Computed values

According to r²SCAN+rVV10, initially bare amorphous InGaZnO4, after replacing 6.0 O per nm² by 2 Br each (1.16 nm² cell) (remark: a rebuilt layer, which a real surface needn't reach; from a provisional projection; one patch of a glass that a learned potential made) has a mean ICOHP for Br-Ga pairs where the added Br binds to 1 Ga of -6.91 eV and a mean Br-Ga bond order (ICOBI) for added Br bonded to 1 Ga of 0.98.
At the PBEsol level, hexagonal Ru (ruthenium) (P63/mmc) (under [2-1-10] uniaxial compressive stress) (remark: past the first instability in r2SCAN) shows a compressive true stress σ_true at 14% compressive strain of 120.0 GPa, a compressive true stress σ_true at 15% compressive strain of 126.6 GPa, a compressive true stress σ_true at 16% compressive strain of 127.7 GPa, a compressive true stress σ_true at 16.5% compressive strain of 127.0 GPa, a compressive true stress σ_true at 17% compressive strain of 120.8 GPa and a compressive true stress σ_true at 18% compressive strain of 120.5 GPa.
According to ωB97M-V//ωB97X-D3(BJ), the gas-phase dissociative ionization e⁻ + V(NMe2)3 → V(NMe2)2⁺ + NMe2 + 2 e⁻ (remark: not checked against measurements) has a thermochemical threshold at 0 K of 9.13 eV.
According to ωB97X-D3(BJ), gaseous RhCp(CO)(CNMe) (name: carbonyl(cyclopentadienyl)(methyl isocyanide)rhodium) has a Hirshfeld charge q(Rh) of 0.19 e, a Hirshfeld fragment charge of Cp of -0.16 e, a sum of Hirshfeld atomic charges over the CO ligand of -0.12 e and a Hirshfeld charge on the methyl isocyanide ligand of 0.09 e.
At the r²SCAN+rVV10 level, monoclinic P21/c ZrO2 with 6.25% cation-site Cr doping and 1.56% of O sites vacant for charge compensation (σ = 0, single SQS configuration, Zr30Cr2O63) shows an average Bader charge of Cr of 1.87 e, an average Bader charge of Zr of 2.68 e and an average Bader charge of O of -1.33 e.
At the r²SCAN level, wurtzite GaN doped with 25% Sc on the cation sites ((0001) film, equibiaxial strain +2%, one SQS realization (Ga36Sc12N48), lowest unconstrained path found for polarization switching in 48 f.u.) (remark: not checked against measurements) shows an activation barrier for ferroelectric switching of 80.3 meV per formula unit.
At the DD-r²SCAN level, a Te dopant on an O site in baddeleyite (zirconium dioxide) (lowest-energy structure taken separately for each charge) (remark: not checked against measurements) shows a relaxation volume ΔV_rel of the 0 charge state of 11.2 Å^3, a formation energy sensitivity to equibiaxial tensile strain in the (001) plane for the defect with charge 0, ∂E_form/∂ε of -471 meV/% and a strain coefficient of the formation energy for uniaxial stress along [100], tension positive, charge state q = 0 of -60 meV/%.
According to rev-vdW-DF2//r²SCAN+rVV10, the reaction N-H* + HfCp(NMe2)3 → N-Hf(C5H5)(NMe2)2* + HNMe2 (first ligand exchange) on NH2/NH-terminated β-Si3N4(0001) (6.0 NH2 nm⁻², 6.0 NH nm⁻²) (surface supercell of 1.50 nm²) (remark: r2SCAN+rVV10 missed its lab check on barriers; includes a rearrangement after desorption) has an overall kinetic barrier for reaction and desorption (largest cumulative climb between any state and a later one) of 1.25 eV.
At the r²SCAN+rVV10 level, AlMe3 adsorbed on Ge(100)-(2×1), with one SH and one H on each dimer, and every SH on the same side of the row (coverage 0.78 per nm², reacted: split into AlC2H7S (with SH from the surface, unbound) and CH3 (on Ge), 1 Al-C bond opened) (remark: not checked against measurements; counts from the monomer, though the vapour can be largely dimers; other products may be lower) shows a reactive adsorption energy from the gas (negative if exothermic) of -0.97 eV.
According to r²SCAN ΔSCF on r²SCAN+rVV10 geometries, a C atom (in C2H6N; bonded to 3 H and N; one of 2 alike) of the adsorbed product of the step HfCp(NMe2)3 → Hf(C5H5)(NMe2)2* + NMe2* on clean m-HfO2(-111) (adsorption density 0.76 nm⁻²) (remark: not checked against measurements; the product may have lower forms) has a shift in C 1s core-electron binding energy (CEBE) from C coordinated to 3 H and one N in an isolated HfCp(NMe2)3 molecule of -0.81 eV, a C 1s XPS binding energy shift due to initial-state effects, relative to C attached to 3 H and N in HfCp(NMe2)3 precursor vapor of 0.16 eV and a final-state term of ΔE_B(C 1s) relative to C bonded to 3 H and N in gaseous Hf(C5H5)(NMe2)3 of -0.97 eV.
According to transition-state theory on r²SCAN+rVV10, the reaction SiMe3(OMe) → SiMe3* + OMe* (SiMe3(OMe) = methoxytrimethylsilane) on bare Mo(110) (1.12 nm² cell, gas at 10 Pa) (remark: this method missed its lab check on sticking probabilities) has a log10 of the forward prefactor in s⁻¹ at 250 °C, with the adsorbed state as the initial state of 10.8 and a lg(k/s⁻¹) for the reaction starting from the adsorbed state, 250 °C of 7.4.
At the a collision-limit estimate on ωB97M-V//PBE0-D3(BJ) level, the gas-phase reaction LaCp2(tBu) → LaCp2 + tBu (remark: not checked against measurements) shows a maximum possible log10 k∞ at 200 °C, k∞ in s⁻¹ of -6.5, a maximum possible log10 k∞ at 300 °C, k∞ in s⁻¹ of -1.9 and a maximum possible log10 k∞ at 400 °C, k∞ in s⁻¹ of 1.3.
According to ωB97M-V/SMD//B3LYP-D4, the aqueous oxidation of the Si-H bond of Si(OSiH3)3-H (a cluster model of silicon's native oxide) by ClO⁻ (3 further explicit waters, etchant at 1 mol/L, multistep oxidation) (remark: this method missed its lab check) has a ΔG‡ at 25 °C (maximum rise in G from the reactants or any prior minimum) of 70.8 kJ/mol, a log10 of the per-bond transition state theory rate in s⁻¹ at 25 °C in 1 M etchant of 0.4 and a log10 k_Eyring (second order, per bond, k in L mol⁻¹ s⁻¹, dilute limit, 25 °C) of 0.4.
According to scalar-relativistic r²SCAN, a two-atom system of uncharged Na and In in free space (lowest potential curve found, separated-atom asymptote set to zero) (remark: not checked against measurements) has an interatomic potential energy U(r) at r = 1.1 Å of 61.52 eV, an interatomic potential energy U(r) at r = 1.2 Å of 39.69 eV, an interatomic potential energy U(r) at r = 1.3 Å of 26.15 eV, an interatomic potential energy U(r) at r = 1.4 Å of 17.62 eV, an interatomic potential energy U(r) at r = 1.5 Å of 12.12 eV and an interatomic potential energy U(r) at r = 1.6 Å of 8.481 eV.
According to r²SCAN with HSE06 band edges, a Si dopant on a Ba site in tetragonal BTO (P4mm) (remark: the perfect host is probably unstable at 0 K; a further charge may be stable) has a highest stable charge state of 2 e and a lowest stable net charge of 0.00 e.
According to r²SCAN+rVV10, Ca and Zr co-doped wurtzite AlN (16.7% and 16.7% of cation sites, respectively) ((0001) film, +1% biaxial strain, one Al32Ca8Zr8N48 SQS) (remark: not checked against measurements) has an a of 3.339 angstrom and a lattice constant c of 5.092 angstrom.
According to rev-vdW-DF2, an ordered monolayer of the thiol C18H38S (R-SH → RS* + H*, R = octadecyl, H* on a surface anion) on bare rutile TiO2(110) (5.23 molecules per nm², 2 per cell) (remark: this kind of calculation missed its lab check; sensitive to the slab's thickness; such changes were mostly too negative; not every molecule is bonded to the surface; protons moved, so the layer isn't quite the equation's product) has a ΔΦ (vacuum level shift, no band bending) of -0.92 eV.
At the harmonic transition-state theory on rev-vdW-DF2 level, the surface dissociation step AlF2I* + * → AlF2* + I* on Al/Ni-terminated NiAl(110) (remark: this method missed its lab check on barriers) shows a log10(k_rev/s⁻¹) at 300 °C, per site at unit coverages of 10.3 and a log10 of the reaction probability per incident gas molecule at 300 °C of 0.0.
According to r²SCAN+rVV10, diffusion of the Sc self-interstitial along the coincidence interface of Al3Sc(111) with two sheets of graphene (supercell with 3:16 surface unit cells, rotation angle 30°, in-plane strains in graphene of 1.8% and 1.8%) (remark: the same calculation in r2SCAN missed its lab check; an idealized interface) has an E_m along [10-1] of 0.93 eV and an E_m along [-12-1] of 0.93 eV.
According to CCSD(T)//PBE0-D3(BJ), the gas-phase reaction GaF3 + H2O → GaF2(OH) + HF (remark: not checked against measurements) has a reaction enthalpy ΔH_r at T = 298 K of 10.3 kJ/mol.
According to r²SCAN on r²SCAN+rVV10 geometries, a Mo atom (bonded to 5 Cl, and to 4 Co of the surface) of intact adsorbed MoCl5 on adsorbate-free Co(0001) (adsorption density 1.19 nm⁻²) (remark: at best metastable, as a reacted form is lower) has a Mo Bader charge (ground state) of 1.42 e and a ground-state local spin moment of Mo of -2.04 Bohr magnetons.
According to PBEsol, tungsten- and nitrogen-doped TiO2 anatase (1 W in place of titanium and 2 N in place of oxygen in 8 formula units) (lowest-energy configuration found, zero stress) (remark: the same calculation in r2SCAN+rVV10 missed its lab check; these methods wrongly put other TiO2 phases below rutile) has an energy relative to rutile of -70.1 meV per formula unit.
According to HSE06, ZrO2:Sc (Pca2₁, 12.5% cation-site substitution, 3.12% of O sites vacant for charge balance) (fully relaxed, one Zr28Sc4O62 special quasirandom structure (SQS), single-domain, x_1 along the long axis and x_3 along P, with P referenced to fluorite) (remark: not checked against measurements; the polar phase is strongly distorted) has an elastic modulus C44 of 67 GPa, an elastic modulus C55 of 51 GPa and an elastic modulus C66 of 83 GPa.
At the r²SCAN+rVV10 level, the 180° domain wall on (010) in polar orthorhombic (Pca21) Hf0.875Ce0.125O2 (with the tetragonal pattern kept and the polar layers in register, one random arrangement of 216 sites) (remark: not checked against measurements) shows a domain wall energy per unit area of 316 mJ/m² and a mean barrier for the wall to move one step, held flat (with oxygen staying in its cation tetrahedron) of 35 mJ/m².
At the binary-encounter-Bethe (BEB) theory on Hartree-Fock orbitals with an ωB97M-V threshold level, gaseous RhOCl (name: chlorooxorhodium) (remark: not checked against measurements; its ionization threshold is unsure; Hartree-Fock's electronic state may differ from DFT's) shows an electron-impact TICS at 12 eV of 0.356 Å², an electron-impact TICS at 15 eV of 1.34 Å², an electron-impact TICS at 20 eV of 3.33 Å², an electron-impact TICS at 30 eV of 6.10 Å², an electron-impact TICS at 50 eV of 8.50 Å² and an electron-impact TICS at 70 eV of 9.13 Å².
At the HSE06-D3(BJ)//r²SCAN+rVV10 level, the reaction SiH4(g) → SiH3* + H* (dissociative adsorption; SiH3 goes to the P atom and H to the In atom) at two top atoms that surface each other across a trough (bare In and bare P) on pristine (110) facet of InP (simulation cell of area 1.47 nm²) (remark: r2SCAN+rVV10 missed its lab check on barriers) shows a ΔE‡ relative to the adsorbed reactants of 0.32 eV, a relative energy of the TS (separated reactants = 0) of -0.13 eV, a reverse activation energy of 0.35 eV and an overall energy barrier (largest rise from any state to a subsequent one) of 0.32 eV.
At the r²SCAN+rVV10 level, an N atom (bonded to H, C and N; donating an H bond to O) of intact adsorbed 1,2,4-triazole on amorphous Al2O3 surface with OH at an areal density of 7.2 nm⁻² (adsorption density 0.90 nm⁻²) (remark: one small patch, and a learned potential made the glass; the surface is metastable, as it has a lower form) shows a N–H bond length of 1.04 angstrom, a N–C bond length of 1.34 angstrom, a length of the N–N bond of 1.35 angstrom, a H···A contact length of the donated hydrogen bond (A = O) of 1.83 angstrom and a height relative to the topmost heavy atom of the surface before adsorption of 0.9 angstrom.
According to HSE06 on r²SCAN geometries, an O atom (bonded to 1 In and 2 Ga; 3.15 Å from the defect) at an O vacancy (charge +2; the missing O was bonded to 1 In and 2 Ga; nearest metals Ga at 1.7 Å, Ga at 2.1 Å, In at 2.8 Å, Zn at 3.0 Å and Ga at 3.4 Å) in amorphous indium gallium zinc oxide with an atomic ratio of In:Ga:Zn = 1:4:1 (remark: such values missed their lab check; a learned potential made the glass) has a ¹⁷O quadrupole coupling C_Q (eQV_zz/h) of 6.33 MHz.
According to r²SCAN+rVV10 + harmonic transition-state theory on rescaled r²SCAN geometries and vibrations, F migration by the interstitial mechanism in HfN (Fm-3m) (under 1 bar of F2, as if the solution stayed dilute and no compound formed) (remark: not checked against measurements) has a base-10 logarithm of the permeability in atoms per meter per second at 100 °C of -8.7, a base-10 logarithm of the permeability in atoms per meter per second at 400 °C of 3.2 and a base-10 logarithm of the permeability in atoms per meter per second at 800 °C of 8.7.
According to a collision-limit estimate on r²SCAN-D4//PBE0-D3(BJ), the gas-phase reaction GaH3(OMe2) → GaH3 + Me2O (remark: not checked against measurements) has a maximum possible log10 k∞ at 200 °C, k∞ in s⁻¹ of 9.2, a maximum possible log10 k∞ at 300 °C, k∞ in s⁻¹ of 10.4 and a maximum possible log10 k∞ at 400 °C, k∞ in s⁻¹ of 11.3.
At the r²SCAN-D4/SMD//B3LYP-D4 with no outer waters level, the aqueous conversion of [Ni(C2H6O7P2)(H2O)4] (octahedral, triplet, ligand bound by 2 phosphoryl O, protonated at alcohol O and phosphoryl O ×2) to [Ni(C2H6O7P2)(H2O)3] (octahedral, triplet, ligand bound by 1 alcohol OH and 2 phosphoryl O, protonated at coordinated alcohol O and phosphoryl O ×2) (balanced by liquid water; ligand, in any protonation state: 1-hydroxyethane-1,1-diphosphonate) (remark: not checked against measurements) shows a change in standard Gibbs free energy at 25 °C of 14.6 kJ/mol.
According to scalar-relativistic r²SCAN, an isolated pair of neutral Na and Mg atoms (lowest electronic state found, classical scattering by the repulsive part of the potential, Na striking Mg at rest, by laboratory energy) (remark: not checked against measurements) has a nuclear stopping cross-section S_n(E) at E = 195 eV of 224 eV Å², a nuclear stopping cross-section S_n(E) at E = 584 eV of 367 eV Å², a nuclear stopping cross-section S_n(E) at E = 1946 eV of 485 eV Å² and a nuclear stopping cross-section S_n(E) at E = 5838 eV of 580 eV Å².